Simulation summary

ZnInGaO4 (R3m), Pb on Zn's site, ordered model, charge +2 | DFT (PBEsol) (remark: its small supercell probably lowers the symmetry) | Pb–O interatomic distance (2 closest O neighbours): 2.08 Å | force constant k of the Pb–O stretch (2 nearest O atoms): 11.6 eV/Å² | Pb–O distance (3rd to 4th nearest O atoms): 2.09 Å | Pb–O stretching force constant for the 3rd to 4th nearest O atoms: 11.3 eV/Å² | 5th shortest Pb–O interatomic distance: 2.35 Å | bond-stretching force constant k between Pb and its 5th closest O atom: 1.9 eV/Å²